## tetragonal intermetallic CaNi4Sn2 (I4/mcm)
DFT (r2SCAN) results
V/N: 16.3 A^3/atom

## (100)-oriented tetragonal ZrPS surface (P4/nmm), t_film = 3.6 Å
DFT (r2SCAN) results
specific surface energy: 0.73 J/m²